Computed values

r2SCAN run on IrCu2Zn2 [C2/c] finished: Drude plasma energy ħΩ_p = 4.81 eV, rms band velocity at the Fermi level = 5.68 ×10⁵ m/s, product of electrical resistivity ρ and carrier mean free path λ = 12.9 ×10⁻¹⁶ Ω m², minimum plasma energy ħω_p = 4.23 eV, Drude plasma energy (maximum over directions) = 5.36 eV, product of bulk resistivity and mean free path (ρ_0λ) along the optimal axis = 11.2 ×10⁻¹⁶ Ω m²
r²SCAN+rVV10 run on Ba5GaAt5 [C2/m] finished: Drude plasma energy ħΩ_p = 0.35 eV, rms band velocity at the Fermi level = 1.78 ×10⁵ m/s, product of electrical resistivity ρ and carrier mean free path λ = 779 ×10⁻¹⁶ Ω m², minimum plasma energy ħω_p = 0.26 eV, Drude plasma energy (maximum over directions) = 0.43 eV, product of bulk resistivity and mean free path (ρ_0λ) along the optimal axis = 575 ×10⁻¹⁶ Ω m²
r2SCAN run on Mg3Rh5 [Cmmm] finished: Drude plasma energy ħΩ_p = 2.85 eV, rms band velocity at the Fermi level = 2.11 ×10⁵ m/s, product of electrical resistivity ρ and carrier mean free path λ = 14.9 ×10⁻¹⁶ Ω m², minimum plasma energy ħω_p = 2.48 eV, Drude plasma energy (maximum over directions) = 3.15 eV, product of bulk resistivity and mean free path (ρ_0λ) along the optimal axis = 13.3 ×10⁻¹⁶ Ω m²
r2SCAN run on Sc7Pd2Te2 [Imm2] finished: Drude plasma energy ħΩ_p = 2.01 eV, rms band velocity at the Fermi level = 2.04 ×10⁵ m/s, product of electrical resistivity ρ and carrier mean free path λ = 27.3 ×10⁻¹⁶ Ω m², minimum plasma energy ħω_p = 0.83 eV, Drude plasma energy (maximum over directions) = 3.20 eV, product of bulk resistivity and mean free path (ρ_0λ) along the optimal axis = 11.3 ×10⁻¹⁶ Ω m²
r2SCAN run on ScZr2Ga9 [P4/mmm] finished: Drude plasma energy ħΩ_p = 6.33 eV, rms band velocity at the Fermi level = 9.27 ×10⁵ m/s, product of electrical resistivity ρ and carrier mean free path λ = 12.3 ×10⁻¹⁶ Ω m², minimum plasma energy ħω_p = 6.32 eV, Drude plasma energy (maximum over directions) = 6.33 eV, product of bulk resistivity and mean free path (ρ_0λ) along the optimal axis = 12.2 ×10⁻¹⁶ Ω m²
r²SCAN+rVV10 run on monoclinic SrPdPtBi2 [#11] finished: Drude plasma energy ħΩ_p = 3.84 eV, rms band velocity at the Fermi level = 5.76 ×10⁵ m/s, product of electrical resistivity ρ and carrier mean free path λ = 20.6 ×10⁻¹⁶ Ω m², minimum plasma energy ħω_p = 2.95 eV, Drude plasma energy (maximum over directions) = 4.27 eV, product of bulk resistivity and mean free path (ρ_0λ) along the optimal axis = 16.6 ×10⁻¹⁶ Ω m²
r2SCAN run on hexagonal Zr6TiGa2 [#189] finished: Drude plasma energy ħΩ_p = 2.82 eV, rms band velocity at the Fermi level = 2.90 ×10⁵ m/s, product of electrical resistivity ρ and carrier mean free path λ = 18.9 ×10⁻¹⁶ Ω m², minimum plasma energy ħω_p = 2.79 eV, Drude plasma energy (maximum over directions) = 2.88 eV, product of bulk resistivity and mean free path (ρ_0λ) along the optimal axis = 18.1 ×10⁻¹⁶ Ω m²
r2SCAN run on orthorhombic Sr2Rh4Sb3 [#64] finished: Drude plasma energy ħΩ_p = 3.00 eV, rms band velocity at the Fermi level = 3.39 ×10⁵ m/s, product of electrical resistivity ρ and carrier mean free path λ = 20.5 ×10⁻¹⁶ Ω m², minimum plasma energy ħω_p = 2.47 eV, Drude plasma energy (maximum over directions) = 3.43 eV, product of bulk resistivity and mean free path (ρ_0λ) along the optimal axis = 15.6 ×10⁻¹⁶ Ω m²
r2SCAN run on hexagonal Y3AgAu2In3 [#189] finished: Drude plasma energy ħΩ_p = 3.53 eV, rms band velocity at the Fermi level = 5.87 ×10⁵ m/s, product of electrical resistivity ρ and carrier mean free path λ = 24.1 ×10⁻¹⁶ Ω m², minimum plasma energy ħω_p = 2.01 eV, Drude plasma energy (maximum over directions) = 5.41 eV, product of bulk resistivity and mean free path (ρ_0λ) along the optimal axis = 10.9 ×10⁻¹⁶ Ω m²
r2SCAN run on orthorhombic MgAu2In [#59] finished: Drude plasma energy ħΩ_p = 7.17 eV, rms band velocity at the Fermi level = 11.7 ×10⁵ m/s, product of electrical resistivity ρ and carrier mean free path λ = 11.6 ×10⁻¹⁶ Ω m², minimum plasma energy ħω_p = 6.92 eV, Drude plasma energy (maximum over directions) = 7.53 eV, product of bulk resistivity and mean free path (ρ_0λ) along the optimal axis = 11.1 ×10⁻¹⁶ Ω m²
r2SCAN run on orthorhombic ScMn6Ga6 [#44] finished: Drude plasma energy ħΩ_p = 1.75 eV, rms band velocity at the Fermi level = 2.02 ×10⁵ m/s, product of electrical resistivity ρ and carrier mean free path λ = 35.5 ×10⁻¹⁶ Ω m², minimum plasma energy ħω_p = 1.43 eV, Drude plasma energy (maximum over directions) = 2.23 eV, product of bulk resistivity and mean free path (ρ_0λ) along the optimal axis = 23.2 ×10⁻¹⁶ Ω m²
r2SCAN run on orthorhombic Ba3Pd3Zn [#63] finished: Drude plasma energy ħΩ_p = 2.33 eV, rms band velocity at the Fermi level = 3.34 ×10⁵ m/s, product of electrical resistivity ρ and carrier mean free path λ = 32.7 ×10⁻¹⁶ Ω m², minimum plasma energy ħω_p = 2.14 eV, Drude plasma energy (maximum over directions) = 2.63 eV, product of bulk resistivity and mean free path (ρ_0λ) along the optimal axis = 26.0 ×10⁻¹⁶ Ω m²